Computed values

- reduced-density amorphous InGaZnO$_{4}$ (ρ = 5.24 g cm⁻³), In atom (bonded to 5 O; 3.72 Å from the defect) at an O vacancy (charge 0; the missing O was bonded to 1 In, 1 Ga and 1 Zn; nearest metals In at 1.4 Å, Ga at 1.4 Å, Zn at 2.6 Å, Zn at 3.4 Å and Zn at 3.5 Å): r2SCAN (remark: such values missed their lab check, which had only other elements; a learned potential made the glass) quadrupole coupling C_Q of ¹¹⁵In 198 MHz, field-gradient asymmetry η 0.86
- SiHOH(ads) → SiOH(ads) + H(ads) on Si-terminated Mo$_{5}$Si$_{3}$(110): harmonic transition-state theory on RPBE//rev-vdW-DF2 (remark: the barrier may be too low, as DFT didn't follow the whole path) log10 of the forward rate constant in s⁻¹ (200 °C) 8.9, log10 of the forward rate constant in s⁻¹ (300 °C) 9.5, log10 of the forward rate constant in s⁻¹ (400 °C) 10.0, log10 of the backward rate constant in s⁻¹ (300 °C, per site at unit coverages) 7.1